compound & system & functional & remark & result \\
\hline
bare Ge(100), with buckled dimers (p(2×2)) & - & HSE06//r²SCAN+rVV10 & a thin slab's edges, which may be those of its other face & VBM vs. vacuum -5.04 eV; conduction band minimum relative to the vacuum level -4.41 eV \\
otherwise hydrogen-covered, 2×1-reconstructed (001) surface of silicon & reaction SnCl2(g) → SnCl2* (addition to dangling bonds; the Sn atom bridges the two sites) at the two atoms of one dimer (bare Ge and bare Ge), 2.36 nm² cell & HSE06-D3(BJ)//r²SCAN+rVV10 with a ωB97M-V cluster correction & not checked against measurements & ΔE$_{rxn}$ (separated reactants → product) -1.16 eV \\
reaction Al(iPr-amd)I* → AlI* + iPr-amd* on Al-terminated θ-CuAl2(001) & iPr-amd: N,N'-diisopropylacetamidinate & RPBE//rev-vdW-DF2 & this method puts whole depositions too far uphill & ΔE$_{rxn}$ (species adsorbed separately) -0.38 eV \\
aqueous-phase oxidation of Ge(SiH$_{3}$)(OH)$_{2}$-SiH$_{3}$ (a model cluster for SiGe) with H$_{2}$O$_{2}$ at the Ge-Si bond & 2 further explicit waters, etchant at 1 mol/L, multistep oxidation & ωB97M-V/SMD//B3LYP-D4 & this method missed its lab check; ωB97M-V's barriers for Ge and SiGe are far above those from measured etch rates & largest free energy barrier at 25 °C measured from the reactants or any preceding minimum 86.2 kJ/mol; log10 of the pseudo-first-order Eyring rate constant per bond in s⁻¹ at 25 °C and 1 mol/L etchant -2.3; log_10 of the per-bond second-order Eyring rate constant (M⁻¹ s⁻¹) at 25 °C in the dilute limit -2.3 \\